DFT results

Hole transport in 14H-SiC was studied in HSE06+SOC, where its absolute Seebeck coefficient S(T = 900 K) at doping level N = 1e+20 cm⁻³ equals 351 uV/K and its absolute Seebeck coefficient S(T = 900 K) at doping level N = 1e+21 cm⁻³ equals 168 uV/K.